Computed values

Task: estimate the r2SCAN+rVV10 result for AlMe2(OiPr) adsorbed on bare NiAl(110) (coverage 1.08 per nm², intact).
Answer: net charge of the adsorbed species by Bader partitioning -0.20 e and work function change upon adsorption -0.44 eV

Task: estimate the a collision-limit estimate on ωB97M-V//PBE0-D3(BJ) result for the gas-phase reaction ZnH(OMe) → ZnH + OMe (remark: not checked against measurements).
Answer: common logarithm of an upper bound on the high-pressure-limit rate constant in s⁻¹ at 200 °C -22.0, common logarithm of an upper bound on the high-pressure-limit rate constant in s⁻¹ at 300 °C -15.1 and common logarithm of an upper bound on the high-pressure-limit rate constant in s⁻¹ at 400 °C -10.3

Task: estimate the RPBE//rev-vdW-DF2 result for CCHCHCCHC adsorbed on Rh(111) (remark: the same calculation in rev-vdW-DF2 missed its lab check).
Answer: E$_f$ (vs. CH$_4$(g), H$_2$(g)) 8.33 eV

Task: estimate the r2SCAN+rVV10 result for polar orthorhombic (Pca21) Hf0.5Zr0.5O2 with Gd on 6.25% of the cation sites and compensating vacancies on 1.56% of the O sites ((111) film at +2% biaxial strain, one quasi-random Hf15Zr15Gd2O63 cell, uniform polarization reversal through the tetragonal structure) (remark: this method missed its lab check; the tetragonal structure is distorted; real films switch at far lower fields).
Answer: forward-switching intrinsic E$_c$, from the steepest gradient of the energy–polarization path 8.8 MV/cm and intrinsic coercive field from the maximum slope of the switching path, backward 6.4 MV/cm

Task: estimate the r2SCAN result for H_i near the m-HfO$_2$(001)/a-SiO$_2$ interface (6.3 Å into the amorphous SiO2 from interface 1, bonded to 1 O at charge +1, bonded to 1 Si at charge -1, Fermi level at the VBM of monoclinic HfO2, against H2 molecules) (remark: one site in one model; not checked against measurements).
Answer: E^f (q = +1) -1.43 eV and E^f (q = 0) 2.27 eV

Task: estimate the transition-state theory on rev-vdW-DF2//r2SCAN+rVV10 result for bis(cyclopentadienyl)dimethylhafnium adsorbed on clean Pt(111) surface (1.07 nm² supercell) (remark: this method missed its lab check on desorption; a lower, reacted state exists; its electronic state is in doubt).
Answer: Arrhenius E$_{des}$ for intact molecular desorption at 250 °C 1.52 eV, log10 of the molecular desorption rate constant in s⁻¹ at 150 °C 1.6, log10 of the molecular desorption rate constant in s⁻¹ at 250 °C 5.1, log10 of the molecular desorption rate constant in s⁻¹ at 350 °C 7.4 and log10 of the molecular desorption rate constant in s⁻¹ at 450 °C 9.1

Task: estimate the r2SCAN result for the Cl$_\text{i}$ defect in Mo$_3$Si (Pm-3n) (remark: not checked against measurements; a host atom left its site as it relaxed).
Answer: E$_f$ − E$_f$,min for Cl sites, Mo-rich limit bounded by zero native defect formation energy 4.65 eV, E$_f$ − E$_f$,min for Cl sites, Si-rich limit bounded by zero native defect formation energy 4.24 eV and formation energy relative to the most stable Cl site, at the midpoint of the chemical potential range 3.75 eV

Task: estimate the DD-PBE0 on HSE06 geometries result for the (H$_\text{i}$ + V$_\text{O}$) complex in ordered Hf$_{0.5}$Zr$_{0.5}$O$_2$ (Pc) (polar orthorhombic phase, Hf and Zr in alternate (001) planes, charge -2, spin 1/2, on the O site with 1 Hf and 2 Zr at a mean 2.11 Å, about C1 symmetry, nucleus: Zr with 1 H at 2.10 Å and 6 O at 2.10 to 2.75 Å, 3.17 Å from the atom with the most spin) (remark: not checked against measurements).
Answer: C$_Q$(⁹¹Zr) 27.3 MHz